DFT results

## monoclinic Ir$_4$CuAuZn$_6$ [C2/m]
DFT (PBEsol) results
remark: doubtful: it relaxed to a cell whose proportions differ from the given one's by over 8%
ΔE$_f$: -0.17 eV atom⁻¹

## InCrO2 [R-3m]
HSE06 hybrid DFT results
remark: doubtful: it includes the strain energy of another functional's geometry
ΔE$_f$: -1.77 eV atom⁻¹

## Ag2Zn3Ga2 [C2/m]
r2SCAN meta-GGA results
ΔE$_f$: 0.06 eV atom⁻¹

## YScAl2O6 [Pmn21]
DFT (PBEsol) results
ΔE$_f$: -3.38 eV atom⁻¹

## hexagonal KICl$_2$ [P6$_3$/mmc]
DFT (PBEsol) results
ΔE$_f$: -1.20 eV atom⁻¹

## monoclinic Ir$_3$Zn$_7$ [C2/m]
BEEF-vdW results
remark: doubtful: it includes the strain energy of another functional's geometry
ΔE$_f$: -0.18 eV atom⁻¹

## monoclinic Tl$_3$AsSeS$_2$ [Cm]
DFT (PBEsol) results
ΔE$_f$: -0.28 eV atom⁻¹

## monoclinic Ca$_4$SnGeTe$_6$ [C2/m]
WC results
remark: doubtful: it includes the strain energy of another functional's geometry
ΔE$_f$: -1.13 eV atom⁻¹

## orthorhombic Ru$_2$Ni$_3$AlSi$_4$ [Cmmm]
DFT (PBEsol) results
ΔE$_f$: -0.58 eV atom⁻¹

## tetragonal ZrNb$_5$Ir$_2$ [P$\bar{4}$m2]
PET-MAD-S 1.6 (machine-learned potential) results
ΔE$_f$: -0.45 eV atom⁻¹

## hexagonal Hf$_3$C [P6$_3$22]
SCAN results
ΔE$_f$: -0.48 eV atom⁻¹

## CaC12 [P6/mmm]
HSE06+D3(BJ) results
remark: doubtful: it includes the strain energy of another functional's geometry
ΔE$_f$: 0.00 eV atom⁻¹

## trigonal RaAs$_2$O$_6$ [P$\bar{3}$1m]
DFT (PBEsol) results
ΔE$_f$: -1.81 eV atom⁻¹

## monoclinic Co$_3$NiAg$_2$Al$_{15}$ [Cm]
MACE-MPA-0 (machine-learned potential) results
ΔE$_f$: -0.13 eV atom⁻¹

## LiMgBN2 [I-4m2]
DFT (PBEsol) results
ΔE$_f$: -0.95 eV atom⁻¹

## orthorhombic SnGe$_2$Se$_2$Te [Cmc2$_1$]
HSE06 hybrid DFT results
ΔE$_f$: -0.18 eV atom⁻¹

## monoclinic Li$_4$Nb$_4$S$_7$O [Cm]
DFT (PBEsol) results
ΔE$_f$: -1.47 eV atom⁻¹

## Li3YAs2 [P-3m1]
r2SCAN meta-GGA results
ΔE$_f$: -1.17 eV atom⁻¹

## trigonal ordered Mg$_{0.5}$Zn$_{0.5}$S [P3m1]
DFT (PBEsol) results
ΔE$_f$: -1.10 eV atom⁻¹

## tetragonal HfZr$_6$N$_7$ [I4/mmm]
SCAN results
remark: doubtful: it includes the strain energy of another functional's geometry
ΔE$_f$: -2.00 eV atom⁻¹

## monoclinic RbLiH$_2$Br$_2$Cl$_2$ [C2]
DFT (PBEsol) results
ΔE$_f$: -1.19 eV atom⁻¹

## trigonal K$_2$CuCoH$_6$ [P$\bar{3}$m1]
r2SCAN meta-GGA results
ΔE$_f$: -0.25 eV atom⁻¹

## Ba2AuSi [R3m]
PET-MAD-S 1.6 (machine-learned potential) results
ΔE$_f$: -0.61 eV atom⁻¹

## tetragonal Zr$_3$Co$_2$Cu [P4/mmm]
r2SCAN meta-GGA results
ΔE$_f$: -0.16 eV atom⁻¹

## monoclinic As$_4$Sb$_4$TeSe$_5$ [P2/m]
HSE06 hybrid DFT results
remark: doubtful: it includes the strain energy of another functional's geometry
ΔE$_f$: -0.05 eV atom⁻¹

## Sn3Ge2C3 [R3m]
MACE-MPA-0 (machine-learned potential) results
ΔE$_f$: 0.65 eV atom⁻¹

## tetragonal IrRh$_2$Ni$_5$ [I4/mmm]
DFT-LDA results
remark: doubtful: it includes the strain energy of another functional's geometry
ΔE$_f$: 0.10 eV atom⁻¹

## monoclinic Nb$_2$WS$_4$Se$_2$ [Cm], sheet, 1 layer
PET-OMAD-S (machine-learned potential) results
remark: doubtful: it includes the strain energy of another functional's geometry
ΔE$_f$: -0.96 eV atom⁻¹

## monoclinic La$_2$AlGaO$_6$ [P2$_1$/c]
DFT (PBEsol) results
ΔE$_f$: -3.08 eV atom⁻¹

## Mg9Si5 [P63/m]
r²SCAN+rVV10 results
remark: doubtful: it includes the strain energy of another functional's geometry
ΔE$_f$: -0.13 eV atom⁻¹

## orthorhombic Ba$_3$Mg$_6$Pt$_3$Ag$_2$Au [Fmm2]
MACE-MPA-0 (machine-learned potential) results
ΔE$_f$: -0.56 eV atom⁻¹

## Zr4AuGa [P4/mcc]
BEEF-vdW results
remark: doubtful: it includes the strain energy of another functional's geometry
ΔE$_f$: -0.36 eV atom⁻¹